LDA gives GaInLi2Y4 in R-3m, No. 166 (in the Y4Ag2InGa lattice) an average DOS within approximately ±0.2 eV of the Fermi level of 0.811 states/eV per atom.

GFN1-xTB (tight binding) predicts that 4H-elemental silicon has a bulk elastic modulus of 84 GPa. In experiments on Si (cubic diamond, Fd-3m), the bulk modulus is 98 GPa (298 K).